Within PBEsol on HSE06 geometries, B on Si's site next to interstitial Ni in diamond cubic Si (Fd-3m) (charge 0, spin 1/2, about Cs symmetry, nucleus: Ni with 1 B at 2.10 Å and 7 Si at 2.44 to 2.77 Å, part of the defect and with the most spin) (remark: transition-metal guests' couplings missed their lab check; another electronic state than HSE06's; much of the isotropic part may be the PAW potential's error; the orbital term is left out, and may be large) is found to have an isotropic component of the nickel-61 hyperfine tensor of 5.67 MHz. Within DD-PBE0 on HSE06 geometries, interstitial Ni in alpha-Al2O3 (R-3c) (charge +3, spin 1/2, about Ci symmetry, nucleus: Ni with 6 O at 1.85 to 1.98 Å and 2 Al at 2.27 to 2.28 Å, part of the defect and with the most spin) (remark: transition-metal guests' couplings missed their lab check; much of the isotropic part may be the PAW potential's error; the orbital term is left out, and may be large) is found to have an isotropic component of the nickel-61 hyperfine tensor of 62.1 MHz.